r2SCAN on HSE06 geometries predicts that a defect pair of a F interstitial defect and F on the O site in monoclinic zirconium dioxide in P21/c (charge -1, spin 1/2, on the O site with 3 Zr at a mean 2.09 Å, about C1 symmetry, nucleus: Zr with 6 O at 2.13 to 2.30 Å and 2 F at 2.31 to 2.52 Å, with the most spin) (remark: hardly checked against measurements for such a metal; the orbital term is left out, and may be large; the isotropic part lacks core polarization; in a test radical the isotropic part was over 25% off the all-electron value) has a Zr-91 spin-dipolar hyperfine constant A_dip (A∥ = A_iso + 2A_dip) of -11.9 MHz.

PBEsol on HSE06 geometries predicts that a defect pair of Ti on the Hf site and Mg on the Hf site in ordered Hf0.5Zr0.5O2 in Pc (polar orthorhombic phase, Hf and Zr in alternate (001) planes, charge -1, spin 1/2, about C1 symmetry, nucleus: Zr with 7 O at 2.03 to 2.29 Å, 2.29 Å from the atom with the most spin) (remark: this charge is never the stable one; the isotropic part lacks core polarization) has a Zr-91 spin-dipolar hyperfine constant A_dip (A∥ = A_iso + 2A_dip) of 0.01 MHz.